Calculated properties

Calculations on Co1 Ni3 Pt4 [P1] with GGA-PBEsol yield a mean distance from Co to its 12 nearest neighbours of 2.622 Å. Calculations on Co4 Cu2 Ni1 [C2/m] with GGA-PBEsol yield a mean distance from Co to its 12 nearest neighbours of 2.461 Å and a mean distance from Ni to its 12 nearest neighbours of 2.474 Å. With r²SCAN, we obtain for Co3 Cr2 Ir3 [Fmmm] (remark: doubtful) a mean distance from Co to its 12 nearest neighbours of 2.624 Å. Calculations on Co3 Ni3 Ru1 Zn1 [Fmm2] with GGA-PBEsol yield a mean distance from Co to its 12 nearest neighbours of 2.492 Å.